First-principles data

We ran LDA on Ag2CuNTe4 in P-421m and found that its density of states within about 0.4 eV of the Fermi level is 0.523 states/eV per atom. When Fe3AlGe2 in P6/mmm (no spin) is calculated with rMS-RPBEl, the density of states within about 0.4 eV of the Fermi level is 1.527 states/eV per atom. We ran r²SCAN on MnRuRhGa in R3m (at 3 GPa) and found that its density of states within about 0.4 eV of the Fermi level is 0.501 states/eV per atom and its largest spin moment on one atom is 3.585 μB. When PbO2 (lead(IV) oxide) in Pnma is calculated with r2SCAN+D3(BJ) (remark: doubtful: the average over energy may be far from the value at the Fermi level itself, and can even change the other way), the density of states within about 0.4 eV of the Fermi level is 0.534 states/eV per atom. When AgAlS2 (silver aluminum disulfide) in Amm2 is calculated with LDA, the density of states within about 0.4 eV of the Fermi level is 0.119 states/eV per atom. When CrPt5P in P4/mmm (spins 120° spiral) is calculated with GGA-PBEsol, the density of states within about 0.4 eV of the Fermi level is 0.798 states/eV per atom, the largest spin moment on one atom is 2.928 μB and the energy relative to the parallel start is 96.89 meV per Cr atom. When Fe2CoMn3 in P2/m (at 8 GPa) is calculated with HSE, the density of states within about 0.4 eV of the Fermi level is 0.452 states/eV per atom and the largest spin moment on one atom is 3.378 μB. We ran r²SCAN on ZrB12 (zirconium dodecaboride) in Fm-3m (+1% biaxial strain in the (001) plane) and found that its density of states within about 0.4 eV of the Fermi level is 0.097 states/eV per atom, its energy relative to the unstrained cell is 2.566 meV/atom and its mean in-plane stress, positive in tension is 5.219 GPa.